DFT results

We ran r²SCAN-D4/SMD//B3LYP-D4 with no outer waters on the aqueous conversion of [As(C3H2O4)(OH)2]⁻ (seesaw, singlet, ligand bound by 2 carboxyl O) to [AsO(C3H2O4)]⁻ (trigonal pyramidal, singlet, ligand bound by 2 carboxyl O) (balanced by liquid water; ligand, in any protonation state: malonate) (remark: not checked against measurements) and found that its standard free energy change ΔG° at 25 °C is 12.8 kJ/mol.
We ran PBE0-D3(BJ)/SMD//B3LYP-D4 on the aqueous cleavage of the Zr-N bond of Zr(OH)3-NHZr(OH)3 (a cluster model of the oxidised surface of a nitride of Zr) by H2O2 (keeping its O-O bond) (3 further explicit waters, etchant at 1 mol/L, a path on which the metal first binds the new group) (remark: this method missed its lab check; includes the metal's uptake of water; the metal may hold too few waters; forms with a further bridge, which can be much lower, were left out) and found that its Gibbs free energy of the second transition state (H transfer) relative to the separated reactants at 25 °C is -109.7 kJ/mol.
We ran PBEsol ΔSCF on r²SCAN+rVV10 geometries on a C atom (in a molecule with no bond to the surface; bonded to 3 H and N; one of 2 alike) of intact adsorbed SiMe3(NMe2) on Ru(0001), with a full layer of H in fcc hollows (coverage 0.99 per nm²) (remark: its lab check passed, but had no case like this) and found that its binding energy of the C 1s photoemission line (zero at the Fermi level, calibrated using one measured line) is 285.01 eV.
When Ge replacing B in B$_{2}$Zr (P6/mmm) is calculated with DFT-r2SCAN (remark: not checked against measurements; may not be converged with the cell's size), the Ge impurity formation energy, referenced to bulk Ge and bulk B is 3.22 eV.